First-principles data

Compound	Symmetry	System	Functional	Net moment [μB per atom]
C15 TaCo2	-	-	HSE06 hybrid DFT	1.68
Cr2Se2ClI	Pmm2, No. 25	+2% biaxial strain in the (001) plane	rev-vdW-DF2	1.00